| Formula | Method | d(Mg-Si) to the leaving ligand in the reactant [Å] | Summed Wiberg-Mayer bond order to the departing ligand | Relaxed force constant of the bond that breaks [N/m] | q_Bader(LG), reactant (LG = leaving group) [e] | Electronic dissociation energy to frozen fragments [kJ/mol] |
|---|---|---|---|---|---|---|
| the gas-phase reaction Mg(SiH3)Cl → MgCl + SiH3 | PBE0-D3(BJ) | 2.554 | 0.69 | 102 | -0.66 | 248 |